DFT results

When phosphorus at an interstitial site in m-HfO₂ (charge state +3) is calculated with r²SCAN, the distance between P and its 4th closest O neighbour is 2.51 angstrom and the bond-stretching force constant k between P and its 4th closest O atom is -0.7 eV/Å².